DFT results

compound; space group; system; method; result
BAlN2 (100) surface; Pmn2_1; film thickness 7.1 Å; PBE0@PBE; calculated VBM–CBM gap 4.8 eV
GeSnSSe; R3m; (11-20) surface, 4.0 Å film; HSE06@PBE; VBM depth below vacuum 5.2 eV